Task: estimate the r²SCAN result for the (101) surface of OsIrSiP7 (space group P21).
Answer: ionization potential (IP) 5.39 eV

Task: estimate the r²SCAN result for the (112) surface of monoclinic Ni3Cr4O9 (nickel chromium oxide) (space group C2/c, monoclinic).
Answer: ionization potential (IP) 5.00 eV

Task: estimate the r²SCAN result for the (201) surface of orthorhombic Ca2RuO4 (calcium ruthenium oxide) (space group Pbam, orthorhombic).
Answer: ionization potential (IP) 2.80 eV

Q: What does r²SCAN give for trigonal Al2CS(0001) (space group P-3m1, trigonal)?
A: The ionization potential (IP) is 5.84 eV.

Task: estimate the r2SCAN+U result for the (0001) surface of rhombohedral HfVO3 (hafnium vanadium oxide) (space group R-3, rhombohedral).
Answer: ionization potential (IP) 3.49 eV

Task: estimate the r2SCAN+U+rVV10 result for tetragonal MoSiO5(001) (space group P4/n, tetragonal).
Answer: ionization potential (IP) 8.60 eV

Task: estimate the r²SCAN result for the (001) surface of Sr3SbBr3 (space group Pmma).
Answer: ionization potential (IP) 3.53 eV

Task: estimate the r2SCAN+rVV10 result for tetragonal LiIn2AsSe2(001) (space group I-4m2, tetragonal).
Answer: ionization potential (IP) 4.79 eV

Q: What does r2SCAN+rVV10 give for monoclinic CuHg2Cd8MoTe8Se4(010) (space group Cm, monoclinic)?
A: The ionization potential (IP) is 5.13 eV.

Task: estimate the r2SCAN+rVV10 result for tetragonal SnGe4Si(210) (space group P42/n, tetragonal).
Answer: ionization potential (IP) 4.86 eV

Q: What does r²SCAN give for the (100) surface of SmWN3 (space group Pna21) (remark: 4f levels left out)?
A: The ionization potential (IP) is 5.37 eV.

Q: What does r²SCAN give for monoclinic CaAs2O6(110) (space group C2/c, monoclinic)?
A: The ionization potential (IP) is 7.38 eV.

Task: estimate the r²SCAN result for the (110) surface of tetragonal AlIrTa2O8 (aluminum iridium tantalum oxide) (space group P-421m, tetragonal).
Answer: ionization potential (IP) 6.14 eV

Q: What does r²SCAN give for the (001) surface of BiAl2AsO6 (space group P-1)?
A: The ionization potential (IP) is 5.12 eV.

Q: What does r2SCAN+rVV10 give for rhombohedral CdIn4As4Se(11-20) (space group R3m, rhombohedral)?
A: The ionization potential (IP) is 5.22 eV.

Q: What does r²SCAN give for the (100) surface of tetragonal CaLaN3 (calcium lanthanum nitride) (space group I41md, tetragonal)?
A: The ionization potential (IP) is 2.32 eV.

Q: What does r²SCAN give for monoclinic Cs2W3O8F4(001) (space group C2, monoclinic)?
A: The ionization potential (IP) is 6.66 eV.

Task: estimate the r2SCAN+rVV10 result for the (100) surface of NaLi3Cd2In4S10 (space group P21).
Answer: ionization potential (IP) 5.98 eV

Q: What does r2SCAN+rVV10 give for the (0001) surface of rhombohedral CsScO2 (cesium scandium oxide) (space group R-3m, rhombohedral)?
A: The ionization potential (IP) is 1.97 eV.

Q: What does r²SCAN give for the (01-12) surface of TlMo(PO4)3 (space group R-3)?
A: The ionization potential (IP) is 7.90 eV.

Task: estimate the r2SCAN+rVV10 result for the (11-20) surface of CdAlSbSe (space group R3m).
Answer: ionization potential (IP) 5.37 eV

Task: estimate the r2SCAN+rVV10 result for the (0001) surface of GeSi (space group P-6m2).
Answer: ionization potential (IP) 4.66 eV

Q: What does r²SCAN give for Ca3Al2Ge3O12 garnet(110)?
A: The ionization potential (IP) is 6.06 eV.

Q: What does r2SCAN+rVV10 give for the (010) surface of Pb2InTe2I (space group Cmcm)?
A: The ionization potential (IP) is 4.06 eV.

Task: estimate the r2SCAN+rVV10 result for the (110) surface of tetragonal CsAlTe2 (cesium aluminum telluride) (space group I-42d, tetragonal).
Answer: ionization potential (IP) 5.16 eV

Q: What does r²SCAN give for the (100) surface of orthorhombic BiTa29N50 (bismuth tantalum nitride) (space group Amm2, orthorhombic)?
A: The ionization potential (IP) is 4.43 eV.

Task: estimate the r²SCAN result for the (001) surface of Hf2Ta4Rh5Ir2Sb7 (space group C2).
Answer: ionization potential (IP) 4.33 eV

Task: estimate the r²SCAN result for the (010) surface of monoclinic CsBiO2 (cesium bismuth oxide) (space group C2/c, monoclinic).
Answer: ionization potential (IP) 3.71 eV

Q: What does r2SCAN+rVV10 give for the (001) surface of tetragonal AgCu2VTe4 (silver copper vanadium telluride) (space group P-42m, tetragonal)?
A: The ionization potential (IP) is 4.33 eV.

Task: estimate the r²SCAN result for monoclinic Ag2Cd2P3S9(001) (space group C2, monoclinic).
Answer: ionization potential (IP) 6.38 eV

Task: estimate the r2SCAN+rVV10 result for the (001) surface of monoclinic Ni7Ga16CrS32 (nickel gallium chromium sulfide) (space group C2/m, monoclinic).
Answer: ionization potential (IP) 3.71 eV

Q: What does r²SCAN give for tetragonal SnGe3O8(101) (space group P-421m, tetragonal)?
A: The ionization potential (IP) is 8.22 eV.